First-principles data

Co2PtPdSi2 (P4mm), uniaxial strain ∥ [110]: +1.5% by DFT-r2SCAN (remark: without LO-TO splitting) => highest phonon wavenumber at q = 0 (without LO–TO splitting) 435 1/cm
NaBaAgVSe4 (I-4) by DFT-PBEsol (remark: without LO-TO splitting) => highest phonon wavenumber at q = 0 (without LO–TO splitting) 324 1/cm
Ta4Pt3 (P6/mmm) by DFT-r2SCAN => room-temperature resistivity 31.7 μΩ·cm
Al4NP2Sb (P-4m2), biaxially strained by +1.6% in the (110) plane, cell otherwise fixed by MACE-MPA-0 (machine-learned potential) (remark: without LO-TO splitting) => highest phonon wavenumber at q = 0 (without LO–TO splitting) 484 1/cm